{"compound": "WMo2Se2Te4", "space_group": "P-6m2", "system": "neutral H interstitial, 36-atom cell", "method": "OFR2", "theoretical largest gap near EF [eV]": 0.591, "theoretical occupied-unoccupied gap [eV]": 0.000}